ZnAu2F8 in P21/c, no. 14, substitutional Ag impurity at the Zn site (AgZn), 1 out of 4 by r2SCAN meta-GGA → net spin magnetic moment per cell 1 μ_B, highest spin magnetic moment among all atomic sites 0.559 μ_B
InGaAl4As6 in P3m1, neutral As-on-Ga antisite, 48-atom cell by r2SCAN+D3(BJ) → net spin magnetic moment per cell 0.000 μ_B, highest spin magnetic moment among all atomic sites 0.000 μ_B
Nb3NiSe6 in P6322, no. 182, substitutional Ga impurity at the Ni site (GaNi), 1 out of 4 by HSE06 hybrid DFT (remark: not the ground state) → net spin magnetic moment per cell 5.261 μ_B, highest spin magnetic moment among all atomic sites 1.415 μ_B
Lu2O3 in R-3c, N substituting for O, 1 in 18 by DFT (PBEsol) → net spin magnetic moment per cell 1 μ_B, highest spin magnetic moment among all atomic sites 0.619 μ_B
Al2O3 in Cm, no. 8, neutral vacancy on the Al sublattice (VAl), supercell size: 30 atoms by DFT-LDA → net spin magnetic moment per cell 3 μ_B, highest spin magnetic moment among all atomic sites 1.003 μ_B
KAlSiO4 in I-4, no. 82, neutral interstitial Si (Si_i), supercell size: 28 atoms by r2SCAN meta-GGA → net spin magnetic moment per cell 2 μ_B, highest spin magnetic moment among all atomic sites 0.551 μ_B
RbMg4P2As in P4/mmm, no. 123, neutral vacancy on the Mg sublattice (VMg), supercell size: 32 atoms by TPSS (remark: doubtful: the moment doesn't fit the electron count, so bands are partly filled on this k-mesh) → net spin magnetic moment per cell 1.774 μ_B, highest spin magnetic moment among all atomic sites 0.247 μ_B
wolframite InTaO4 in P2/c, no. 13, substitutional Pt impurity at the In site (PtIn), Pt doping level: 25% by r2SCAN+D3(BJ)-ATM → net spin magnetic moment per cell 1 μ_B, highest spin magnetic moment among all atomic sites 0.572 μ_B
MnSbS2Cl in Pnma, no. 62, substitutional Te impurity at the S site (TeS) (5-fold site), 1 out of 16 by r2SCAN meta-GGA (remark: not the ground state) → net spin magnetic moment per cell 40 μ_B, highest spin magnetic moment among all atomic sites 4.503 μ_B
CdAs2 in I4122, no. 98, substitutional Nb impurity at the Cd site (NbCd), 1 out of 8 by DFT (PBEsol) → net spin magnetic moment per cell 1.008 μ_B, highest spin magnetic moment among all atomic sites 0.648 μ_B
MoOBr4 in I4, no. 79, neutral vacancy on the Br sublattice (VBr), supercell size: 30 atoms by rVV10 (remark: doubtful: the moment doesn't fit the electron count, so bands are partly filled on this k-mesh) → net spin magnetic moment per cell 0.778 μ_B, highest spin magnetic moment among all atomic sites 0.195 μ_B
Mg3Cd2Zn3S8 in Pm, no. 6, substitutional In impurity at the Mg site (InMg) (site 3 of 3), 1 out of 6 by r2SCAN meta-GGA (remark: doubtful: the moment doesn't fit the electron count, so bands are partly filled on this k-mesh) → net spin magnetic moment per cell 0.705 μ_B, highest spin magnetic moment among all atomic sites 0.167 μ_B